Calculated properties

Q: What does DD-r2SCAN give for S on O's site next to a vacancy of Ga in beta-Ga2O3 (space group C2/m) (on the Ga site with 4 O neighbours at a mean 1.84 Å and the O site with 3 Ga neighbours at a mean 1.87 Å, net spin 0 μB at charge +1 and 1 μB at charge 0) (remark: one charge is never the lowest (negative U); the same atoms are lower as another defect; a lower electronic state was found; it has rearranged away from the named sites; the host also self-traps holes; such values missed their lab check)?
A: The emission width at 0 K (hole capture at charge 0) is 0.56 eV.